{"formula": "Mg3S8", "sg": "R-3", "xc": "r2SCAN+rVV10", "total magnetic moment per atom [μB/atom]": 0.00}
{"formula": "PdHg2Rb2I8", "sg": "C2/m", "xc": "r2SCAN+rVV10", "total magnetic moment per atom [μB/atom]": 0.00}
{"formula": "ZnGa2TiN4", "sg": "Pmn21", "xc": "DFT-HSE06", "total magnetic moment per atom [μB/atom]": 0.00}
{"formula": "In2Y6N", "sg": "Fm-3m", "xc": "r2SCAN+rVV10", "total magnetic moment per atom [μB/atom]": 0.00}
{"formula": "ZnAgZr", "sg": "P63/mmc", "xc": "DFT-r2SCAN", "total magnetic moment per atom [μB/atom]": 0.00}
{"formula": "B9C2N9", "sg": "Pm", "xc": "r2SCAN+rVV10", "total magnetic moment per atom [μB/atom]": 0.00}
{"formula": "Fe4CaSi2", "sg": "P42/mnm", "xc": "DFT-r2SCAN", "total magnetic moment per atom [μB/atom]": 1.38}
{"formula": "Zn5Rh6Ta", "sg": "Cmmm", "xc": "DFT-r2SCAN", "total magnetic moment per atom [μB/atom]": 0.00}
{"formula": "NiB32As32", "sg": "P-43m", "xc": "r2SCANh", "total magnetic moment per atom [μB/atom]": 0.00}
{"formula": "Au2Rh3Zr", "sg": "R3m", "xc": "DFT-r2SCAN", "total magnetic moment per atom [μB/atom]": 0.00}
{"formula": "Cs2TeCl2F4", "sg": "C2/c", "xc": "DFT-r2SCAN", "total magnetic moment per atom [μB/atom]": 0.00}
{"formula": "Al2Co3Sc3Te", "sg": "P4/nmm", "xc": "DFT-PBEsol", "total magnetic moment per atom [μB/atom]": 0.00}
{"formula": "Tl3ZnCl5", "sg": "I4/mcm", "xc": "r2SCAN+rVV10", "total magnetic moment per atom [μB/atom]": 0.00}
{"formula": "NiCu24Dy4Na3O32", "sg": "R-3", "xc": "r2SCAN+U", "remark": "4f moments left out; the magnetic order is undecided", "total magnetic moment per atom [μB/atom]": 0.01}
{"formula": "Ti3GaTl9O12", "sg": "Pm", "xc": "DFT-r2SCAN", "total magnetic moment per atom [μB/atom]": 0.00}
{"formula": "V2ScO4", "sg": "Fd-3m", "xc": "DFT-r2SCAN", "remark": "the magnetic order is undecided", "total magnetic moment per atom [μB/atom]": 0.00}
{"formula": "SiNF", "sg": "Pca21", "xc": "DFT-r2SCAN", "total magnetic moment per atom [μB/atom]": 0.00}
{"formula": "AuMgLi", "sg": "F-43m", "xc": "DFT-r2SCAN", "total magnetic moment per atom [μB/atom]": 0.00}
{"formula": "langasite-type Ba3Zn3TeO14P2", "xc": "r2SCAN+rVV10", "total magnetic moment per atom [μB/atom]": 0.00}
{"formula": "Ba3Na2O4", "sg": "P-3m1", "xc": "r2SCAN+rVV10", "total magnetic moment per atom [μB/atom]": 0.00}
{"formula": "Ti2Ge", "sg": "P4/nmm", "xc": "DFT-r2SCAN", "total magnetic moment per atom [μB/atom]": 0.00}
{"formula": "Ba4Hf4O13", "sg": "Immm", "xc": "DFT-r2SCAN", "total magnetic moment per atom [μB/atom]": 0.00}
{"formula": "CaSrBN2I", "sg": "R3m", "xc": "DFT-r2SCAN", "total magnetic moment per atom [μB/atom]": 0.00}
{"formula": "Ag4La3Li4As6", "sg": "Cm", "xc": "DFT-r2SCAN", "total magnetic moment per atom [μB/atom]": 0.00}